In the lab, undoped CuInS2 (I-42d) shows a band gap of 1.53 eV (bulk). We ran HSE06 on Ag substituting for In in CuAu-ordered CuInS2 [P-4m2] (1 in 8) and found that its calculated maximum bandgap in the neighbourhood of the Fermi energy is 1.117 eV and its calculated HOMO-LUMO energy gap ΔE_HL is 0.000 eV.